First-principles data

We ran rev-vdW-DF2 on flake-C10 adsorbed on Ru(0001) (flake-C10: two fused rings of six bare carbon atoms) and found that its q$_{ads}$ (Bader) is -2.03 e, its ΔΦ$_{ads}$ at an area of 1.59 nm² per adsorbate is 0.01 eV and its highest-frequency harmonic mode of the adsorbate is 1272 cm⁻¹.
When neopentane adsorbed on α-cristobalite SiO2(101) with 4.9 single silanols per nm² (0.61 intact molecules per nm²) is calculated with r2SCAN+rVV10, the adsorbate net charge from Bader analysis is 0.02 e and the adsorption-induced change in vacuum level, ΔE$_{vac}$ is -0.16 eV.
When Al(CH$_3$)Br on Mo(321) is calculated with rev-vdW-DF2 (remark: some starts fell apart, so it may be short-lived), the q$_{ads}$ (Bader) is -0.07 e, the ΔΦ$_{ads}$ at an area of 1.11 nm² per adsorbate is -0.32 eV and the highest-frequency harmonic mode of the adsorbate is 2905 cm⁻¹.